First-principles data

When MoS2 (P63/mmc) is measured, the cohesive energy is 5.13 eV per atom (heats of formation). When MoS2 (molybdenite, P63/mmc) is measured, the density is 5.06 g/cm³. monoclinic MoS2 (C2/m, #12) was studied in r2SCAN+rVV10, where its ρ_calc equals 4.91 g cm⁻³, its formation energy ΔE_cp relative to the most competing phases equals 181 meV/atom, its E_coh equals 4.86 eV atom⁻¹ and its DOS at the Fermi level equals 0.35 per eV per atom.
Within the learned potential PET-MAD, at its own relaxed structure and not DFT's, rhombohedral Li3Ca4Rh9B2 (R-3m, #166) is found to have an equilibrium volume predicted by a machine-learned interatomic potential of 15.26 Å³/atom, a MLIP formation energy (MLIP-relaxed structures) of -0.299 eV atom⁻¹ and a ML-potential decomposition energy (negative if stable, all structures relaxed with the same potential) of 162 meV/atom.
cubic CsPdBr3 (Pm-3m, #221) was studied in optB86b-vdW, where its ΔE_f equals -1.0 eV atom⁻¹.
Within r2SCAN meta-GGA, Na7Cu2Cl11 (P-1) is found to have a ΔE_f of -1.6 eV atom⁻¹.